DFT results

When TiPdAgAl in F-43m is calculated with r2SCAN, the mean atoms-in-molecules (AIM) basin volume for Ti is 10.3 Å³, the mean atoms-in-molecules (AIM) basin volume for Pd is 22.4 Å³, the mean atoms-in-molecules (AIM) basin volume for Ag is 20.1 Å³ and the mean atoms-in-molecules (AIM) basin volume for Al is 9.8 Å³. We ran r2SCAN+rVV10 on NbO(N2H6)F5·H2O in Pnma and found that its electron density-of-states effective mass is 14 mₑ, its N_C (300 K) is 1.2e+21 cm^-3, its energy distance from the lowest conduction band to the next is 0.00 eV, its effective mass of a hole (m*_h) is 8.7 mₑ, its valence-band density-of-states effective mass is 9.3 mₑ and its N_V (300 K) is 7.2e+20 cm^-3. When KCeAgSe3 in P21/m is calculated with r2SCAN+rVV10, the mean atoms-in-molecules (AIM) charge on K is 0.82 e, the mean atoms-in-molecules (AIM) charge on Ag is 0.20 e, the mean atoms-in-molecules (AIM) charge on Ce is 1.83 e and the mean atoms-in-molecules (AIM) charge on Se is -0.95 e. When HfTaMo in Amm2 is calculated with r2SCAN, the (ρλ)_max (worst transport axis) is 47.7 ×10⁻¹⁶ Ω m². When La2Y2CSb2 in I4/mmm is calculated with r2SCAN+rVV10, the reflectance at 450 nm is 37 %, the reflectance at 550 nm is 35 %, the reflectance at 633 nm is 30 % and the reflectance at 650 nm is 30 %. We ran r2SCAN on hexagonal neodymium hydroxide (remark: 4f levels left out) and found that its energy above the convex hull is 0.0 meV/atom and its volumetric mass density is 4.84 g/cm3. When Nd(OH)3 (P63/m) is measured, the density is 4.88 g/cm³. When Li2MgGeBr6 in R3 is calculated with r2SCAN+rVV10, the electron density-of-states effective mass is 3.5 mₑ, the N_C (300 K) is 1.6e+20 cm^-3, the energy distance from the lowest conduction band to the next is 0.33 eV, the effective mass of a hole (m*_h) is 2.9 mₑ, the valence-band density-of-states effective mass is 8.5 mₑ and the N_V (300 K) is 6.3e+20 cm^-3. We ran r2SCAN on V2Co3Si in P63/mmc (remark: metallic, and in good metals electrons carry most of the heat) and found that its bulk modulus divided by modulus of rigidity is 1.55, its longitudinal speed of sound is 6.66 km s⁻¹, its transverse speed of sound is 3.92 km s⁻¹, its average speed of sound is 4.34 km s⁻¹, its θ_D is 571 K and its minimum lattice thermal conductivity κ_min is 1.6 W/mK. We ran r2SCAN on BiTiNbO6 in P-31c and found that its per-atom electron population of the occupied Bi(6s) states is 1.8, its occupied Bi 6s band center relative to the valence band maximum is -8.73 eV, its per-atom electron population of the occupied Bi(6p) states is 1.1, its occupied Bi 6p band center relative to the valence band maximum is -4.86 eV, its per-atom electron population of the occupied Ti(3d) states is 1.9 and its occupied Ti 3d band center relative to the valence band maximum is -4.27 eV. When Ag8Au3 in C2/m is calculated with r2SCAN, the mean atoms-in-molecules (AIM) basin volume for Ag is 16.4 Å³ and the mean atoms-in-molecules (AIM) basin volume for Au is 19.8 Å³. When Hf2PtAl3 in P63/mmc is calculated with r2SCAN, the d_NN(Al–Al) is 2.59 Å, the Pt–Al nearest-neighbor distance is 2.60 Å and the d_NN(Hf–Hf) is 3.04 Å. When La2Zn2Ga in C2/m is calculated with r2SCAN, the CIE L* is 81, the CIELAB a* (+ red, − green) is -1, the yellowness (b*) is 1 and the C* (CIELAB color) is 2. When Y2PtAu in P21/m is calculated with r2SCAN, the interband imaginary permittivity ε″ at 0.5 eV is 55, the interband imaginary permittivity ε″ at 0.75 eV is 55, the interband imaginary permittivity ε″ at 1 eV is 37, the interband imaginary permittivity ε″ at 1.25 eV is 27, the interband imaginary permittivity ε″ at 1.5 eV is 18 and the interband imaginary permittivity ε″ at 2 eV is 9.4. When BaCl2F8 in I-4 is calculated with r2SCAN, the mean atoms-in-molecules (AIM) basin volume for Ba is 23.5 Å³, the mean atoms-in-molecules (AIM) basin volume for Cl is 15.2 Å³ and the mean atoms-in-molecules (AIM) basin volume for F is 14.5 Å³. We ran r2SCAN on LuNiSi3 in Cmmm and found that its N_5d(E_F) of Lu in states/(eV·Lu atom) is 0.41, its N_4f(E_F) of Lu in states/(eV·Lu atom) is 0.003, its N_3d(E_F) of Ni in states/(eV·Ni atom) is 0.21 and its N_3p(E_F) of Si in states/(eV·Si atom) is 0.13. When ordered Sr0.5Ca0.5F2 in P4/mmm is calculated with r2SCAN, the volume per atom is 14.8 A^3/atom. When Rb2B4O5(OH)4·H2O in P-1 is calculated with r2SCAN, the r2SCAN-calculated gap in the absence of spin-orbit effects is 5.80 eV. When K3At2Cl in P-3m1 is calculated with r2SCAN+rVV10 shifted to the HSE06 gap, the n_∞ is 1.76, the optical permittivity ε_opt is 3.10, the optical constant n at 589 nm is 1.81, the birefringence Δn at long wavelengths is 0.007, the refractive-index anisotropy at 589 nm is 0.007 and the Abbe no. is 23. We ran r2SCAN on pyrite-type zinc diselenide and found that its stiffness matrix element C11 is 90.1 GPa, its stiffness matrix element C12 is 54.7 GPa and its stiffness matrix element C44 is 43.4 GPa. We ran r2SCAN on BaAgZnGe2 in I-4m2 and found that its ħω_p (intraband, unscreened) is 4.47 eV, its minimum unscreened plasma energy over polarizations is 4.25 eV, its lowest plasmon energy ħω_pl is 12.13 eV, its opaque-surface solar absorptance α_sol is 49 %, its daylight transmittance of a 10 nm film is 29 % and its energy width ΔE of the hyperbolic window is 0.00 eV. When Au5Zn2Al2 in C2/m is calculated with r2SCAN (remark: metallic, and in good metals electrons carry most of the heat), the bulk modulus divided by modulus of rigidity is 6.63, the longitudinal speed of sound is 3.34 km s⁻¹, the transverse speed of sound is 1.18 km s⁻¹, the average speed of sound is 1.35 km s⁻¹, the θ_D is 157 K and the minimum lattice thermal conductivity κ_min is 0.49 W/mK. When CaC6 in P63/mmc is calculated with r2SCAN, the d_NN(C–C) is 1.44 Å and the Ca–C nearest-neighbor distance is 2.65 Å. We ran r2SCAN+rVV10 on NaIn2I3 in Immm and found that its energy above the convex hull is 52 meV/atom, its cohesive energy (E_coh) is 2.58 eV atom⁻¹, its volumetric mass density is 4.57 g/cm3 and its formation energy with SOC is -0.771 eV atom⁻¹. When Ba2CuFe2F14 in C2/c is calculated with r2SCAN+U, the spin splitting between the valence band edges is 0.79 eV and the spin splitting between the conduction band edges is 2.84 eV.